CuIn$_4$Sr [Cmcm, orthorhombic] (no spin) was studied in r²SCAN, where its mean atomic volume equals 24.3 A^3/atom.